First-principles data

| Crystal | Symmetry | Theory | Lowest zone-centre optic mode frequency (negative when imaginary) [cm-1] |
|---|---|---|---|
| strontium osmium oxide (Sr2OsO6) | P-3 | SevenNet-l3i5+D3(BJ) (machine-learned potential) | 94.71 |
| intermetallic NaLiAgBi | F-43m | PBEsol | 80.66 |